{"formula": "orthorhombic tin monoxide (SnO)", "sg": "Pmn2₁", "case": "2D sheet, layer count 3", "observed": "SnO (P4/nmm): electron affinity = 3.8 eV (printed film about 4 nm thick, UPS)", "xc": "revTPSS", "electron affinity [eV]": 3.43}
{"formula": "tetragonal strontium titanate (100) surface", "case": "d_slab = 8.2 Å", "observed": "SrTiO3 (Pm-3m): electron affinity = 3.9 eV", "xc": "PBEsol", "electron affinity [eV]": 3.75}
{"formula": "Sn4S7Se", "sg": "Pm", "case": "sheet, 1 layer", "xc": "PBE+D3(BJ)", "remark": "doubtful", "electron affinity [eV]": 5.25}
{"formula": "orthorhombic zirconium titanate (ZrTiO₄)", "sg": "Pmc2₁", "case": "(110) facet, d_slab = 7.2 Å", "xc": "RPBE", "electron affinity [eV]": 3.99}